Simulation summary

Q: What does DD-PBE0 on HSE06 geometries give for an interstitial H atom paired with O at the P position in cubic indium phosphide in F-43m (charge +1, spin 1/2, about C3v symmetry, nucleus: P with 4 In at 2.55 to 2.56 Å, 8.11 Å from the atom with the most spin, mean of 3 alike) (remark: this charge is never the stable one; the isotropic part lacks core polarization)?
A: The A_iso(³¹P) is 28.7 MHz and the dipolar ³¹P hyperfine coupling T (A∥ = A_iso + 2T) is 4.78 MHz.